α-cristobalite SiO2(101) surface with 2.4 OSi(CH3)3 and 2.4 OH groups per nm², surface C atom (bonded to 3 H, and to O of the adsorbate; 0.2 Å below the adsorbate-free surface's top heavy atom) beside reacted O3 (turned into CH3O3 (with CH3 from the slab, on Si)), θ = 0.61 nm⁻² by HSE06 ΔSCF on r2SCAN+rVV10 geometries (remark: its lab check passed, but had no case like this; one of several forms of this termination; other products may be lower) -> C 1s core ionization energy (relative to the vacuum level of the surface with no adsorbate, calibrated using one experimental peak) 291.35 eV
gas-phase ion-pair formation e⁻ + TaCl2(NMe2) → TaCl2⁻ + NMe2⁺ + e⁻ by ωB97M-V//ωB97X-D3(BJ) (remark: not checked against measurements; a ground state's spin is unsure; spin-contaminated; the ion is taken intact, though it has a lower isomer) -> thermochemical threshold E_th(0 K) 11.22 eV
InGaZnO4 in a low-density amorphous state at 4.75 g/cm³, O atom (bonded to 2 In and 1 Ga; to 2 In and 2 Ga without the defect; 2.81 Å from the defect) at an O vacancy (charge +2; the missing O was bonded to 1 In, 1 Ga and 1 Zn; nearest metals In at 2.4 Å, Zn at 2.5 Å, Ga at 3.0 Å, Ga at 3.4 Å and Zn at 3.8 Å) by r2SCAN (remark: not checked against measurements; a learned potential made the glass; includes a lasting rearrangement of the glass; without the cell's charged background, about 0.2 eV higher per unit of positive charge; with the core hole its sign may differ) -> initial-state O 1s core-level binding energy shift relative to the O average in the defect-free film -0.07 eV, initial-state O 1s core-level binding energy shift relative to the same atom in the defect-free structure -0.42 eV
the aqueous equilibrium [Si(C2O4)2(H2O)2] ⇌ [Si(C2O4)2(OH)(H2O)]⁻ + H⁺, ligand, in any protonation state: oxalate by r2SCAN-D4/SMD//B3LYP-D4 with no outer waters and a literature proton hydration energy (remark: the same calculation in ωB97M-V/SMD missed its lab check; the method's mean absolute error on like measurements is 4.0 log units) -> acid dissociation constant (pKa) at 25 °C -9.3
electron-attachment-induced fragmentation of vapor-phase MoOCl into MoCl⁻ and neutral O by r2SCAN-D4//ωB97X-D3(BJ) (remark: not checked against measurements; a ground state's spin is unsure) -> thermochemical threshold E_th(0 K) 5.11 eV
glassy In2O3, O atom (bonded to 4 In; to 3 In without the defect; 3.08 Å from the defect) at interstitial H (charge -1; as a hydroxyl; nearest metals In at 2.3 Å, In at 2.6 Å, In at 2.7 Å, In at 2.8 Å and In at 3.0 Å) by r2SCAN (remark: such values missed their lab check; a learned potential made the glass; it may ionize in a larger cell; metals trap two of the electrons, and in HSE06 such forms are almost never as stable as charge +1; includes a lasting rearrangement of the glass) -> ¹⁷O quadrupole coupling constant (C_Q) 3.77 MHz, asymmetry η_Q of the quadrupole coupling tensor 0.87
AlH2Cl on Ru(0001) by optB88-vdW//rev-vdW-DF2 (remark: the same calculation in rev-vdW-DF2 missed its lab check) -> adsorption energy ΔE_ads (exothermic negative) -3.44 eV, formation energy with Al(s), HCl(g) and H2(g) as reference states -3.83 eV
isolated Mo adatom on Cu(100) whose top layer contains Si at a fraction of 1/4 by transition-state theory on r2SCAN+rVV10 (remark: not checked against measurements; the adatom is metastable, as it's lower once it enters or rearranges the surface; functionals disagree on its spin; the added element's arrangement is assumed; the prefactor is assumed, and may be tenfold off) -> exchange rate per path with a surface atom at 25 °C 9.6e+06 s⁻¹, exchange rate per path with a surface atom at 100 °C 1.3e+08 s⁻¹, exchange rate per path with a surface atom at 250 °C 2.5e+09 s⁻¹, exchange rate per path with a surface atom at 400 °C 1.3e+10 s⁻¹